First-principles data

Task: estimate the r2SCAN ΔSCF with a full core hole result for the −1%-strained surface with H-Si-O-Si(NH)-H dimer units.
Answer: 2p core-level shift (CLS) of the left silicon atom 1.17 eV and Si 2p chemical shift for the right-hand atom 1.37 eV

Task: estimate the Quantum ESPRESSO (PBE, equivalent core) result for H–Si(CH2)–CH2–Si–OH dimers under −1% strain.
Answer: 2p core-level shift (CLS) of the left silicon atom 0.57 eV

Q: What does Quantum ESPRESSO (PBE, equivalent core) give for the H2N–Si–Si–H dimer under −0.5% strain?
A: The 2p core-level shift (CLS) of the left silicon atom is 0.71 eV and the Si 2p chemical shift for the right-hand atom is 0.27 eV.

Task: estimate the Quantum ESPRESSO (PBE, equivalent core) result for HO–Si–Si–CH3 dimers at +1.5% strain.
Answer: 2p core-level shift (CLS) of the left silicon atom 0.88 eV and Si 2p chemical shift for the right-hand atom 0.22 eV

Q: What does r2SCAN ΔSCF with a full core hole give for a surface of H2N–Si(NH)–Si–NH2 dimers at a strain of +1%?
A: The 2p core-level shift (CLS) of the left silicon atom is 0.93 eV and the Si 2p chemical shift for the right-hand atom is 0.59 eV.

Task: estimate the VASP (PBE, half hole) result for the Si–Si dimer with its dangling bonds capped by Cl (left) and H (right).
Answer: 2p core-level shift (CLS) of the left silicon atom 0.83 eV and Si 2p chemical shift for the right-hand atom 0.19 eV

Q: What does Quantum ESPRESSO (PBE, equivalent core) give for H2N–Si–CH2–Si–CH3 dimers at +2% strain?
A: The 2p core-level shift (CLS) of the left silicon atom is 0.75 eV and the Si 2p chemical shift for the right-hand atom is 0.59 eV.

Q: What does r2SCAN ΔSCF with a full core hole give for H2N–Si–O–Si(O)–OH dimers at −1% strain?
A: The 2p core-level shift (CLS) of the left silicon atom is 1.36 eV and the Si 2p chemical shift for the right-hand atom is 2.15 eV.

Task: estimate the Quantum ESPRESSO (PBE, equivalent core) result for the H3C-Si-O-Si(NH)-OH dimer structure at a strain of +0.5%.
Answer: 2p core-level shift (CLS) of the left silicon atom 1.33 eV and Si 2p chemical shift for the right-hand atom 2.01 eV

Task: estimate the Quantum ESPRESSO (PBE, equivalent core) result for the +1%-strained H3CO–Si–Si(O)–H dimer configuration.
Answer: 2p core-level shift (CLS) of the left silicon atom 0.66 eV and Si 2p chemical shift for the right-hand atom 0.50 eV

Q: What does VASP (PBE, half hole) give for H–Si–S–Si–OCH3 dimers at +0.5% strain?
A: The 2p core-level shift (CLS) of the left silicon atom is 0.53 eV.